Simulation summary

Within r²SCAN+rVV10, Hf₂NF₂ [P3̄m1] is found to have a density of 10.93 g/cm³, a cohesive energy of 6.54 eV/atom and a states at Fermi level of 0.204 per eV per atom.
Hf3TaC3N [Pm-3m] was studied in DFT-r2SCAN, where its density equals 13.42 g/cm³, its cohesive energy equals 8.08 eV/atom and its states at Fermi level equals 0.23 per eV per atom.
Within DFT-r2SCAN, CaLaGaGeTe2 [R-3m] is found to have a density of 5.08 g/cm³, an energy above competing phases of 154 meV/atom, a cohesive energy of 4.04 eV/atom and a states at Fermi level of 0.17 per eV per atom.
Na₆Zn₃(AsO₄)₄ [I4̄3d] was studied in DFT-r2SCAN, where its density equals 3.37 g/cm³, its energy above competing phases equals 8 meV/atom and its cohesive energy equals 4.08 eV/atom.
Within DFT-r2SCAN, CsVB₂O₆ [Cmc2₁] is found to have a density of 3.01 g/cm³, an energy above competing phases of 85 meV/atom and a cohesive energy of 5.97 eV/atom.
Ga3Sn4Sb3O20 [Cmm2] was studied in DFT (LDA), where its density equals 6.85 g/cm³.
Hf₃Pb₂B₄ [P6̄m2] was studied in DFT-PBEsol, where its density equals 12.26 g/cm³, its energy above competing phases equals 64 meV/atom and its states at Fermi level equals 0.39 per eV per atom.
Within DFT-r2SCAN, sodium ditungstate [P2₁/c] is found to have a density of 5.86 g/cm³, an energy above competing phases of 46 meV/atom and a cohesive energy of 5.73 eV/atom.